DFT results

compound & space group & system & method & result \\
\hline
Pb$_4$Sn$_4$Se$_3$Te$_5$ & Cm, No. 8 & Tl$_\text{Pb}$ center (site 2 of 3), 25% Tl doping & HSE06 & calculated maximum gap around the Fermi energy 0.214 eV; calculated energy gap between occupied and unoccupied states 0.000 eV \\
VCl$_3$ (vanadium trichloride) & P-31m, No. 162 & - & PBEsol & N(E) within ~0.2 eV of E$_F$ 1.048 states/eV per atom; degree of spin polarisation around E$_F$ 100 %; largest local spin magnetic moment μ$_{spin}$ 1.825 μ_B \\